First-principles data

Task: estimate the HSE06 (relaxed in HSE06) + transition-state theory with r²SCAN prefactors result for H interstitial defect in a low-density amorphous InGaZnO4 network (4.75 g cm⁻³) (168-atom sample no. 4) (remark: a learned potential made the glass; the activation energy is too high, to judge by measurements).
Answer: log10(D [cm²/s]) (q = +1, T = 100 °C) -19.8, log10(D [cm²/s]) (q = +1, T = 200 °C) -15.9, log10(D [cm²/s]) (q = +1, T = 300 °C) -13.4 and log10(D [cm²/s]) (q = +1, T = 400 °C) -11.7

Task: estimate the HISS + transition-state theory with r²SCAN prefactors result for H interstitial in amorphous In-Ga-Zn-O (In:Ga:Zn = 2:1:2) (mean over samples) (remark: a learned potential made the glass; the activation energy is too high, to judge by measurements).
Answer: log10(D [cm²/s]) (q = +1, T = 100 °C) -19.8, log10(D [cm²/s]) (q = +1, T = 200 °C) -15.8, log10(D [cm²/s]) (q = +1, T = 300 °C) -13.3 and log10(D [cm²/s]) (q = +1, T = 400 °C) -11.5

Task: estimate the DD-PBE0 + transition-state theory with r²SCAN prefactors result for oxygen vacancy in amorphous In–Ga–Zn–O (In:Ga:Zn = 4:1:1) (mean over samples) (remark: a learned potential made the glass; not checked against measurements).
Answer: log₁₀ D_eff (cm² s⁻¹) at 100 °C, accounting for trapping in charge state 0, with the Fermi level at the conduction-band minimum -19.8, log₁₀ D_eff (cm² s⁻¹) at 200 °C, accounting for trapping in charge state 0, with the Fermi level at the conduction-band minimum -15.8, log₁₀ D_eff (cm² s⁻¹) at 300 °C, accounting for trapping in charge state 0, with the Fermi level at the conduction-band minimum -13.3 and log₁₀ D_eff (cm² s⁻¹) at 400 °C, accounting for trapping in charge state 0, with the Fermi level at the conduction-band minimum -11.5

Task: estimate the HISS + transition-state theory with r²SCAN prefactors result for H interstitial in amorphous In-Ga-Zn-O (In:Ga:Zn = 1:4:1) (174-atom sample no. 3) (remark: a learned potential made the glass; the activation energy is too high, to judge by measurements).
Answer: log₁₀ D_eff (cm² s⁻¹) at 100 °C, accounting for trapping in charge state -1, with the Fermi level at the conduction-band minimum -23.3, log₁₀ D_eff (cm² s⁻¹) at 200 °C, accounting for trapping in charge state -1, with the Fermi level at the conduction-band minimum -18.5, log₁₀ D_eff (cm² s⁻¹) at 300 °C, accounting for trapping in charge state -1, with the Fermi level at the conduction-band minimum -15.4 and log₁₀ D_eff (cm² s⁻¹) at 400 °C, accounting for trapping in charge state -1, with the Fermi level at the conduction-band minimum -13.2

Q: What does r²SCAN + transition-state theory give for O vacancy in amorphous Ga–Zn–O with a cation ratio Ga:Zn of 1:1 (162-atom sample no. 2) (remark: a learned potential made the glass; not checked against measurements; corrected for the glass's own relaxation)?
A: The log10(D [cm²/s]) (q = +2, T = 100 °C) is -24.5, the log10(D [cm²/s]) (q = +2, T = 200 °C) is -19.7, the log10(D [cm²/s]) (q = +2, T = 300 °C) is -16.7 and the log10(D [cm²/s]) (q = +2, T = 400 °C) is -14.6.

Task: estimate the DD-PBE0 + transition-state theory with r²SCAN prefactors result for H at an interstitial site in amorphous Ga-Zn oxide (Ga:Zn = 1:5 at. ratio) (150-atom sample no. 2) (remark: a learned potential made the glass; the activation energy is too high, to judge by measurements).
Answer: log10(D [cm²/s]) (q = +1, T = 100 °C) -18.6, log10(D [cm²/s]) (q = +1, T = 200 °C) -14.9, log10(D [cm²/s]) (q = +1, T = 300 °C) -12.5 and log10(D [cm²/s]) (q = +1, T = 400 °C) -10.9

Q: What does HSE06 + transition-state theory with r²SCAN prefactors give for O vacancy in amorphous In–Ga–O with a cation ratio In:Ga of 1:5 (180-atom sample no. 3) (remark: a learned potential made the glass; not checked against measurements; corrected for the glass's own relaxation)?
A: The log₁₀ D_eff (cm² s⁻¹) at 100 °C, accounting for trapping in charge state 0, with the Fermi level at the conduction-band minimum is -25.8, the log₁₀ D_eff (cm² s⁻¹) at 200 °C, accounting for trapping in charge state 0, with the Fermi level at the conduction-band minimum is -20.7, the log₁₀ D_eff (cm² s⁻¹) at 300 °C, accounting for trapping in charge state 0, with the Fermi level at the conduction-band minimum is -17.4 and the log₁₀ D_eff (cm² s⁻¹) at 400 °C, accounting for trapping in charge state 0, with the Fermi level at the conduction-band minimum is -15.0.

Task: estimate the DD-PBE0 + transition-state theory with r²SCAN prefactors result for an O vacancy in amorphous In-Ga-Zn oxide (In:Ga:Zn = 3:1:1) (168-atom sample no. 3) (remark: a learned potential made the glass; not checked against measurements; the highest saddle's energy is only estimated).
Answer: log₁₀ D_eff (cm² s⁻¹) at 100 °C, accounting for trapping in charge state 0, with the Fermi level at the conduction-band minimum -22.1, log₁₀ D_eff (cm² s⁻¹) at 200 °C, accounting for trapping in charge state 0, with the Fermi level at the conduction-band minimum -17.3, log₁₀ D_eff (cm² s⁻¹) at 300 °C, accounting for trapping in charge state 0, with the Fermi level at the conduction-band minimum -14.3 and log₁₀ D_eff (cm² s⁻¹) at 400 °C, accounting for trapping in charge state 0, with the Fermi level at the conduction-band minimum -12.2

Task: estimate the HSE06 + transition-state theory with r²SCAN prefactors result for O vacancy in amorphous In–Zn–O with a cation ratio In:Zn of 1:2 (156-atom sample no. 3) (remark: a learned potential made the glass; not checked against measurements).
Answer: log₁₀ D_eff (cm² s⁻¹) at 100 °C, accounting for trapping in charge state 0, with the Fermi level at the conduction-band minimum -19.7, log₁₀ D_eff (cm² s⁻¹) at 200 °C, accounting for trapping in charge state 0, with the Fermi level at the conduction-band minimum -15.9, log₁₀ D_eff (cm² s⁻¹) at 300 °C, accounting for trapping in charge state 0, with the Fermi level at the conduction-band minimum -13.4 and log₁₀ D_eff (cm² s⁻¹) at 400 °C, accounting for trapping in charge state 0, with the Fermi level at the conduction-band minimum -11.7

Q: What does HSE06 + transition-state theory with r²SCAN prefactors give for oxygen vacancy in amorphous In–Ga–Zn–O (In:Ga:Zn = 1:2:1) (171-atom sample no. 3) (remark: a learned potential made the glass; not checked against measurements; the highest saddle's energy is only estimated; corrected for the glass's own relaxation)?
A: The log10(D [cm²/s]) (q = +2, T = 100 °C) is -22.7, the log10(D [cm²/s]) (q = +2, T = 200 °C) is -18.3, the log10(D [cm²/s]) (q = +2, T = 300 °C) is -15.5 and the log10(D [cm²/s]) (q = +2, T = 400 °C) is -13.5.

Task: estimate the DD-PBE0 + transition-state theory with r²SCAN prefactors result for interstitial H in amorphous In-Ga oxide (In:Ga = 2:1) (180-atom sample no. 4) (remark: a learned potential made the glass; the activation energy is too high, to judge by measurements).
Answer: log10(D [cm²/s]) (q = +1, T = 100 °C) -18.1, log10(D [cm²/s]) (q = +1, T = 200 °C) -14.7, log10(D [cm²/s]) (q = +1, T = 300 °C) -12.5 and log10(D [cm²/s]) (q = +1, T = 400 °C) -10.9

Task: estimate the HSE06 (relaxed in HSE06) + transition-state theory with r²SCAN prefactors result for oxygen vacancy in amorphous In–Ga–Zn–O (In:Ga:Zn = 3:2:1) (174-atom sample no. 1) (remark: a learned potential made the glass; not checked against measurements).
Answer: log₁₀ D_eff (cm² s⁻¹) at 100 °C, accounting for trapping in charge state 0, with the Fermi level at the conduction-band minimum -20.5, log₁₀ D_eff (cm² s⁻¹) at 200 °C, accounting for trapping in charge state 0, with the Fermi level at the conduction-band minimum -16.2, log₁₀ D_eff (cm² s⁻¹) at 300 °C, accounting for trapping in charge state 0, with the Fermi level at the conduction-band minimum -13.4 and log₁₀ D_eff (cm² s⁻¹) at 400 °C, accounting for trapping in charge state 0, with the Fermi level at the conduction-band minimum -11.5

Q: What does HSE06 + transition-state theory with r²SCAN prefactors give for oxygen vacancy in amorphous In–Ga–Zn–O (In:Ga:Zn = 2:3:1) (174-atom sample no. 7) (remark: a learned potential made the glass; not checked against measurements; a lower path may be missing)?
A: The log₁₀ D_eff (cm² s⁻¹) at 100 °C, accounting for trapping in charge state 0, with the Fermi level at the conduction-band minimum is -24.5, the log₁₀ D_eff (cm² s⁻¹) at 200 °C, accounting for trapping in charge state 0, with the Fermi level at the conduction-band minimum is -19.4, the log₁₀ D_eff (cm² s⁻¹) at 300 °C, accounting for trapping in charge state 0, with the Fermi level at the conduction-band minimum is -16.0 and the log₁₀ D_eff (cm² s⁻¹) at 400 °C, accounting for trapping in charge state 0, with the Fermi level at the conduction-band minimum is -13.7.

Task: estimate the DD-PBE0 + transition-state theory with r²SCAN prefactors result for H at an interstitial site in amorphous Ga-Zn oxide (Ga:Zn = 5:1 at. ratio) (174-atom sample no. 6) (remark: a learned potential made the glass; the activation energy is too high, to judge by measurements).
Answer: log10(D [cm²/s]) (q = +1, T = 100 °C) -26.4, log10(D [cm²/s]) (q = +1, T = 200 °C) -20.8, log10(D [cm²/s]) (q = +1, T = 300 °C) -17.2 and log10(D [cm²/s]) (q = +1, T = 400 °C) -14.6

Task: estimate the r²SCAN + transition-state theory result for H interstitial in amorphous In-Ga-Zn-O (In:Ga:Zn = 2:1:3) (162-atom sample no. 6) (remark: a learned potential made the glass; the activation energy is too high, to judge by measurements).
Answer: log10(D [cm²/s]) (q = +1, T = 100 °C) -19.2, log10(D [cm²/s]) (q = +1, T = 200 °C) -15.4, log10(D [cm²/s]) (q = +1, T = 300 °C) -13.0 and log10(D [cm²/s]) (q = +1, T = 400 °C) -11.3

Q: What does DD-PBE0 + transition-state theory with r²SCAN prefactors give for an O vacancy in amorphous In-Ga-Zn oxide (In:Ga:Zn = 1:1:2) (162-atom sample no. 7) (remark: a learned potential made the glass; not checked against measurements; corrected for the glass's own relaxation)?
A: The log10(D [cm²/s]) (q = +2, T = 100 °C) is -21.2, the log10(D [cm²/s]) (q = +2, T = 200 °C) is -16.8, the log10(D [cm²/s]) (q = +2, T = 300 °C) is -14.1 and the log10(D [cm²/s]) (q = +2, T = 400 °C) is -12.3.

Task: estimate the HSE06 + transition-state theory with r²SCAN prefactors result for an O vacancy in amorphous In-Zn oxide (In:Zn = 1:1) (mean over samples) (remark: a learned potential made the glass; not checked against measurements).
Answer: log10(D [cm²/s]) (q = +2, T = 100 °C) -18.6, log10(D [cm²/s]) (q = +2, T = 200 °C) -15.1, log10(D [cm²/s]) (q = +2, T = 300 °C) -12.9 and log10(D [cm²/s]) (q = +2, T = 400 °C) -11.3

Task: estimate the HSE06 + transition-state theory with r²SCAN prefactors result for interstitial H in amorphous In-Ga-Zn oxide (In:Ga:Zn = 10:1:1) (177-atom sample no. 1) (remark: a learned potential made the glass; the activation energy is too high, to judge by measurements).
Answer: log10(D [cm²/s]) (q = +1, T = 100 °C) -23.6, log10(D [cm²/s]) (q = +1, T = 200 °C) -18.7, log10(D [cm²/s]) (q = +1, T = 300 °C) -15.6 and log10(D [cm²/s]) (q = +1, T = 400 °C) -13.3

Task: estimate the DD-PBE0 + transition-state theory with r²SCAN prefactors result for interstitial H in amorphous In-Zn oxide (In:Zn = 1:5) (mean over samples) (remark: a learned potential made the glass; the activation energy is too high, to judge by measurements).
Answer: log10(D [cm²/s]) (q = +1, T = 100 °C) -16.8, log10(D [cm²/s]) (q = +1, T = 200 °C) -13.5, log10(D [cm²/s]) (q = +1, T = 300 °C) -11.5 and log10(D [cm²/s]) (q = +1, T = 400 °C) -10.0

Q: What does r²SCAN + transition-state theory give for an O vacancy in amorphous In-Ga-Zn oxide (In:Ga:Zn = 1:3:2) (168-atom sample no. 2) (remark: a learned potential made the glass; not checked against measurements)?
A: The log₁₀ D_eff (cm² s⁻¹) at 100 °C, accounting for trapping in charge state 0, with the Fermi level at the conduction-band minimum is -25.9, the log₁₀ D_eff (cm² s⁻¹) at 200 °C, accounting for trapping in charge state 0, with the Fermi level at the conduction-band minimum is -20.7, the log₁₀ D_eff (cm² s⁻¹) at 300 °C, accounting for trapping in charge state 0, with the Fermi level at the conduction-band minimum is -17.2 and the log₁₀ D_eff (cm² s⁻¹) at 400 °C, accounting for trapping in charge state 0, with the Fermi level at the conduction-band minimum is -14.8.

Task: estimate the r²SCAN + transition-state theory result for oxygen vacancy in amorphous In–Ga–Zn–O (In:Ga:Zn = 5:1:3) (168-atom sample no. 2) (remark: a learned potential made the glass; not checked against measurements; corrected for the glass's own relaxation).
Answer: log10(D [cm²/s]) (q = +2, T = 100 °C) -17.8, log10(D [cm²/s]) (q = +2, T = 200 °C) -14.5, log10(D [cm²/s]) (q = +2, T = 300 °C) -12.4 and log10(D [cm²/s]) (q = +2, T = 400 °C) -10.9

Task: estimate the r²SCAN + transition-state theory result for H interstitial in amorphous In-Ga-Zn-O (In:Ga:Zn = 1:1:4) (156-atom sample no. 4) (remark: a learned potential made the glass; the activation energy is too high, to judge by measurements).
Answer: log10(D [cm²/s]) (q = +1, T = 100 °C) -13.6, log10(D [cm²/s]) (q = +1, T = 200 °C) -11.2, log10(D [cm²/s]) (q = +1, T = 300 °C) -9.6 and log10(D [cm²/s]) (q = +1, T = 400 °C) -8.5

Task: estimate the r²SCAN + transition-state theory result for H interstitial in amorphous In-Ga-Zn-O (In:Ga:Zn = 5:1:6) (162-atom sample no. 7) (remark: a learned potential made the glass; the activation energy is too high, to judge by measurements).
Answer: log10(D [cm²/s]) (q = +1, T = 100 °C) -16.1, log10(D [cm²/s]) (q = +1, T = 200 °C) -13.0, log10(D [cm²/s]) (q = +1, T = 300 °C) -11.0 and log10(D [cm²/s]) (q = +1, T = 400 °C) -9.6

Task: estimate the DD-PBE0 + transition-state theory with r²SCAN prefactors result for O vacancy in amorphous In–Ga–O with a cation ratio In:Ga of 1:1 (180-atom sample no. 5) (remark: a learned potential made the glass; not checked against measurements).
Answer: log10(D [cm²/s]) (q = +2, T = 100 °C) -14.7, log10(D [cm²/s]) (q = +2, T = 200 °C) -12.1, log10(D [cm²/s]) (q = +2, T = 300 °C) -10.3 and log10(D [cm²/s]) (q = +2, T = 400 °C) -9.1

Q: What does r²SCAN + transition-state theory give for interstitial H in amorphous Ga-Zn oxide (Ga:Zn = 2:1) (168-atom sample no. 1) (remark: a learned potential made the glass; the activation energy is too high, to judge by measurements)?
A: The log10(D [cm²/s]) (q = +1, T = 100 °C) is -16.4, the log10(D [cm²/s]) (q = +1, T = 200 °C) is -13.2, the log10(D [cm²/s]) (q = +1, T = 300 °C) is -11.1 and the log10(D [cm²/s]) (q = +1, T = 400 °C) is -9.6.

Task: estimate the HISS + transition-state theory with r²SCAN prefactors result for oxygen vacancy in amorphous In–Ga–Zn–O (In:Ga:Zn = 1:3:6) (154-atom sample no. 7) (remark: a learned potential made the glass; not checked against measurements).
Answer: log10(D [cm²/s]) (q = +2, T = 100 °C) -29.9, log10(D [cm²/s]) (q = +2, T = 200 °C) -24.0, log10(D [cm²/s]) (q = +2, T = 300 °C) -20.1 and log10(D [cm²/s]) (q = +2, T = 400 °C) -17.4

Task: estimate the HSE06 + transition-state theory with r²SCAN prefactors result for oxygen vacancy in amorphous Ga2O3 (180-atom sample no. 3) (remark: a learned potential made the glass; not checked against measurements).
Answer: log10(D [cm²/s]) (q = +2, T = 100 °C) -23.4, log10(D [cm²/s]) (q = +2, T = 200 °C) -18.9, log10(D [cm²/s]) (q = +2, T = 300 °C) -16.0 and log10(D [cm²/s]) (q = +2, T = 400 °C) -13.9

Task: estimate the r²SCAN + transition-state theory result for H at an interstitial site in amorphous In-Zn oxide (In:Zn = 1:3 at. ratio) (153-atom sample no. 2) (remark: a learned potential made the glass; the activation energy is too high, to judge by measurements).
Answer: log10(D [cm²/s]) (q = +1, T = 100 °C) -20.4, log10(D [cm²/s]) (q = +1, T = 200 °C) -16.2, log10(D [cm²/s]) (q = +1, T = 300 °C) -13.4 and log10(D [cm²/s]) (q = +1, T = 400 °C) -11.5

Task: estimate the r²SCAN + transition-state theory result for H interstitial in amorphous In-Ga-Zn-O (In:Ga:Zn = 2:1:1) (mean over samples) (remark: a learned potential made the glass; the activation energy is too high, to judge by measurements).
Answer: log₁₀ D_eff (cm² s⁻¹) at 100 °C, accounting for trapping in charge state -1, with the Fermi level at the conduction-band minimum -18.3, log₁₀ D_eff (cm² s⁻¹) at 200 °C, accounting for trapping in charge state -1, with the Fermi level at the conduction-band minimum -14.7, log₁₀ D_eff (cm² s⁻¹) at 300 °C, accounting for trapping in charge state -1, with the Fermi level at the conduction-band minimum -12.4 and log₁₀ D_eff (cm² s⁻¹) at 400 °C, accounting for trapping in charge state -1, with the Fermi level at the conduction-band minimum -10.8